First-principles data

| formula | symmetry | theory | remark | ΔE_f [eV per atom] |
|---|---|---|---|---|
| rhombohedral ordered In0.2Ga0.8As0.6P0.4 | R3m | r2SCAN meta-GGA | - | -0.4 |
| tetragonal MnVSrP2 | I-4m2 | rVV10 | doubtful | -0.8 |